Simulation summary

an O vacancy near the interface of amorphous HfO2 on monolayer WSe2, 1.5 Å into the amorphous HfO2 from interface 2, at a site bonded to 3 Hf by HISS (remark: one site in one model; a nearby site is lower; a lower state of another sort isn't counted; a lower structure may be missing; the same calculation in HSE06 missed its lab check) → effective correlation energy U (charge +1) 0.06 eV
amorphous In-Ga oxide (In:Ga = 1:1), In atom (with a share of the trapped electrons; neighbours O at 2.11, 2.19, 2.30 and 2.46 Å; nearest metal In at 2.93 Å; 3.68 Å from the defect) at interstitial H (charge -1; as a hydroxyl; nearest metals Ga at 2.3 Å, In at 2.5 Å, In at 2.7 Å, In at 2.7 Å and In at 2.9 Å) by r2SCAN (remark: not checked against measurements; a learned potential made the glass; metals trap two of the electrons, and in HSE06 such forms are almost never as stable as charge +1; without the cell's charged background, about 0.2 eV higher per unit of positive charge; with the core hole its sign may differ) → initial-state In 1s binding-energy shift (relative to its element's mean in the defect-free film) 0.09 eV, initial-state In 1s binding-energy shift (relative to the same atom without the defect) -0.04 eV
N-doped m-HfO₂ (P21/c), 3.12% of anion sites substituted, with 1.56% compensating O vacancies, in-plane lattice fixed to that of the (001)-oriented polar phase under +2% biaxial strain, own lowest-energy orientation, Hf₃₂O₆₁N₂ supercell by r²SCAN+rVV10 (remark: not checked against measurements) → mean static permittivity (at fixed strain) 17.3, static permittivity normal to the film (at fixed strain, with its long axis in the film's plane and its twofold axis in the film's plane) 19.1, mean optical permittivity 4.63, lowest principal static permittivity (at fixed strain) 14.8, middle principal static permittivity (at fixed strain) 17.7, highest principal static permittivity (at fixed strain) 19.2
rock salt GaN with Ca on 25% of the cation sites and Ta on 12.5% of the cation sites, stress-free, one quasi-random Ga30Ca12Ta6N48 cell by HSE06 on r²SCAN+rVV10 geometries (remark: the same calculation in r2SCAN+rVV10 missed its lab check) → energy relative to the wurtzite phase 315.2 meV per formula unit
Co (0001), bare, reaction [C2H5O]* + Ru(EtCp)2 → EtCp* + [C2H5O]Ru(EtCp) (Ru(EtCp)2 = bis(ethylcyclopentadienyl)ruthenium) at a full inhibitor layer of ethanol (bound by EtOH → C2H5O* + ½ H2; 5.4 per nm²), less one molecule per cell,, cell footprint 1.47 nm², gas pressure set to 10 Pa by transition-state theory on rev-vdW-DF2//r²SCAN+rVV10 (remark: not checked against measurements; a lower path may exist; from a constrained structure, not a true saddle; the reference layer relaxed to a lower form; with estimated vibrations) → log10 of the rate constant of the reaction from the adsorbed state in s⁻¹ (250 °C) -23.7
Nd-doped anatase TiO₂ with 2 Nd substituting for Ti and 1 oxygen vacancy per 8 formula units, most stable of the configurations tested, unstressed P1 structure, axes as in ideal anatase with a ≤ b, single-domain constant-strain values at 0 K by r²SCAN+rVV10 with PBEsol's Born charges and ε∞ (remark: this method missed its lab check; the anatase cell is probably only metastable; the anatase cell is partly reconstructed) → permittivity between fields of ±1 MV/cm (along a) 23.7, polarization induced by 1 MV/cm (along a, in the stiffer sense) 2.00 μC/cm², energy density stored at 1 MV/cm (along a, in the stiffer sense) 1.00 J/cm³, polarization induced by 1 MV/cm (along a, in the softer sense) 2.02 μC/cm², energy density stored at 1 MV/cm (along a, in the softer sense) 1.01 J/cm³
AlN, tungsten atom occupying an aluminum lattice site, most favourable atomic arrangement for each defect charge by HSE06 (remark: not checked against measurements) → transition level above valence band (+2/+1) 2.25 eV, pressure coefficient of the transition level's height above the valence band (+2/+1) -1 meV/GPa, pressure coefficient of the transition level's depth below the conduction band (+2/+1) 45 meV/GPa
gaseous ReH3, name: rhenium trihydride by binary-encounter-Bethe (BEB) theory on Hartree-Fock orbitals with an ωB97M-V threshold (remark: not checked against measurements; Hartree-Fock's electronic state may differ from DFT's; a ground state's spin is unsure) → total electron-impact ionization cross section at 10 eV 0.107 Å², total electron-impact ionization cross section at 12 eV 0.378 Å², total electron-impact ionization cross section at 15 eV 1.34 Å², total electron-impact ionization cross section at 20 eV 3.15 Å², total electron-impact ionization cross section at 30 eV 5.24 Å², total electron-impact ionization cross section at 50 eV 6.54 Å²
ordered In₀.₁₂₅Al₀.₈₇₅N [Cm], erbium atom occupying an aluminum lattice site, ordered-alloy cell, site 2a, N coordination number 4, mean interatomic distance to these N atoms 1.91 Å by r2SCAN → unpaired electrons outside 4f shells (charge +1) 1, unpaired electrons outside 4f shells (charge 0) 0.0
the reaction CH3CH2OH* + Br* → CH3CH2O* + HBr* on W(110) by RPBE//rev-vdW-DF2 (remark: not checked against measurements) → reaction energy (each species adsorbed separately) 1.09 eV
polar orthorhombic (Pca21) ZrO2 with Y on 6.25% of the cation sites and Nb on 6.25% of the cation sites, stress-free, one quasi-random Zr28Y2Nb2O64 cell by PBEsol (remark: not checked against measurements) → Hill bulk modulus 201 GPa, Hill shear modulus 100 GPa
monoclinic HfO₂ [P2₁/c], chromium atom occupying a hafnium lattice site, spin magnetic moments of 3 and 4 μB in charge states -1 and -2, respectively by r2SCAN (remark: one vibration describes it poorly; from an extrapolated curve; such barriers missed their lab check, and real ones can be far lower) → classical capture barrier from the configuration-coordinate curves (electron capture at charge -1) 0.15 eV, Marcus capture barrier (electron capture at charge -1) 0.19 eV
anion dissociation (GeOF₂⁻ → GeF₂ + O⁻, gas phase) by ωB97M-V//ωB97X-D3(BJ) (remark: not checked against measurements; unsure, as CCSD(T) disagrees) → dissociation energy at 0 K 3.79 eV
cubic BAs, molybdenum atom occupying a boron lattice site, q = +1, 2 unpaired spins by HSE06 (remark: from a small supercell, whose images affect the defect strongly) → distance from Mo to As (the 4 nearest As) 2.36 Å, stretching force constant between Mo and As (the 4 nearest As) 15.7 eV/Å²
the reaction SiCl2SiCl3* → SiCl3* + SiCl2* on Si-terminated C54-TiSi2(111) precovered with 8.8 Si per nm², 1.36 nm² cell by RPBE//rev-vdW-DF2 (remark: not checked against measurements) → reaction energy (each species adsorbed separately) -0.14 eV
the 180° domain wall on (10-10) in wurtzite AlP, the zigzag inversion boundary IDB*, at +3% biaxial strain across the polar axis by HSE06 on r²SCAN+rVV10 geometries (remark: not checked against measurements) → wall energy 159.9 mJ/m², barrier for the whole wall to move one step 386.7 mJ/m²